At the rev-vdW-DF2 level, the reaction CH3NCH2* → CH3NCH* + H* on Co(0001) (remark: this method missed its lab check) shows an activation energy (E_a) relative to the adsorbed reactant state of 0.17 eV and an E_a,app (from the gas-phase reactant) of -1.32 eV.